First-principles data

Formula & Space group & Theory & Remark & Result \\
\hline
AgScS2 & Fd-3m & r²SCAN & without LO-TO splitting & maximum zone-center phonon frequency (no LO-TO splitting) 306 1/cm \\
AcZnGaH & P3m1 & r²SCAN & - & D$_{calc}$ 7.78 g/cc; E$_{coh}$ per atom 3.07 eV atom⁻¹ \\
LiCaSb & P4/nmm, no. 129 & r2SCAN+rVV10 & - & net spin moment 0.00 Bohr magnetons per atom \\
K$_2$TiS$_3$ & Cmcm, no. 63 & r2SCAN+rVV10 & - & net spin moment 0.00 Bohr magnetons per atom \\
NiPd$_2$Be$_3$ & P4/mmm, no. 123 & r²SCAN & - & electrical resistivity due to phonon scattering at 300 K in the direction of highest conductivity, calculated with r²SCAN 7.15 uOhm cm; r2SCAN electrical resistivity anisotropy ratio (max/min) 1.47; ρ$_{ph}$(77 K) from Ziman's formula with r2SCAN 0.94 uOhm cm; phonon-limited temperature coefficient of resistivity α (r2SCAN, 300 K) 0.41 % per K; Drude mean free time of electrons at 300 K from the r2SCAN functional 17.1 fs; r2SCAN plasma frequency 5.98 eV \\
HgPSe2S & P-1 & rev-vdW-DF2 & - & mean atomic volume 24.7 Å³ per atom \\
InTa$_2$Se$_4$ & Imm2, no. 44 & r2SCAN+rVV10 & - & mean atomic volume 24.4 Å³ per atom \\
LiPtTe & F$\bar{4}$3m, no. 216 & r²SCAN & - & D$_{calc}$ 9.35 g/cc; decomposition energy ΔE$_d$ (compound minus competing phases) 64 meV per atom; E$_{coh}$ per atom 3.85 eV atom⁻¹; total DOS at the Fermi energy 0.45 per eV per atom \\